compound; space group; case; experiment; functional; calculated band gap [eV]
NaO; #64; -; -; N12-SX; 4.60
TiMnTe8; #89; -; -; DFT-r2SCAN; 0.00
VTe4; #125; 2D form, 1L; -; rVV10; 0.00
SrGa2Al(001) slab; #62; d_slab = 5.7 Å; -; WC; 0.00
ZrSnS4; #8; 2D form, 4-layer stack; -; HSE06+D3; 1.17
Ca3Zn2Ge4; #12; -; -; HSEsol; 0.00
Pd4Cu5(110) slab; #139; d_slab = 17.0 Å; -; DFT-HSE06; 0.00
SrMgZn2F8(100) slab; #65; d_slab = 10.1 Å; -; r2SCAN+D3(BJ); 4.43
Mg5In2Sn2; -; (001) film, about 12 Å thick (on the ordered crystal's own axes), with Ga for the outermost In; -; HISS; 0.00
Hf2TiSi2; #127; -; -; DFT-PBEsol; 0.00
YCuBC; P4/nmm; (100) surface, 8.9 Å film; -; DFT-r2SCAN; 0.00
TaRh(001) slab; #10; d_slab = 11.3 Å; bulk TaRh (phase not stated): band gap 0 eV (a metal, no gap); DFT-HSE06; 0.00
HfZrPd2Ge2; #31; -; -; DFT-r2SCAN; 0.00
beta-TiCu4(100) slab; -; d_slab = 8.9 Å; -; DFT-PBEsol; 0.00
RbTlS(110) slab; #12; d_slab = 4.2 Å; -; DFT (LDA); 1.77
InSnI3; R-3; (11-20) surface, 8.0 Å film; -; DFT-HSE06; 2.53
BeCdSn2As4; I-4; (100) surface, 8.7 Å film; -; DFT-HSE06; 1.12
Tl2HgSiTe4; #121; -; -; HISS; 0.82
Ca2PbSnO6; -; (010) film, about 12 Å thick (on the ordered crystal's own axes), with Se for the outermost O; -; DFT-HSE06; 1.73
ordered AlAs0.4Sb0.6; #8; -; -; CAM-B3LYP; 4.70
Ag5Al; #164; -; -; DFT-HSE06; 0.00
TiRh4ZnInGa; #119; -; -; DFT-PBEsol; 0.00
CdSiN2(110) slab; #122; d_slab = 6.7 Å; -; DFT-r2SCAN; 1.64
W4Mo4Cr(010) slab; #69; d_slab = 9.3 Å; -; vdW-DF-C09; 0.00